We ran DFT-PBEsol on Cu diffusion along the Σ9 (221)[1-10] STGB in fcc Rh (remark: the same calculation in r2SCAN missed its lab check) and found that its energy of substitutional Cu relative to the lowest-energy Cu configuration there is 0.00 eV, its energy of the Cu_Rh–V_Rh pair relative to the most stable Cu state there is 1.41 eV and its interstitial or interstitialcy Cu defect energy, with the most stable Cu state there as zero is 1.03 eV.